Formula, Space group, Method, Energy relative to the Pc order [meV/atom]
MgZn3O4, Cm, PET-OMat-S (machine-learned potential), -0.212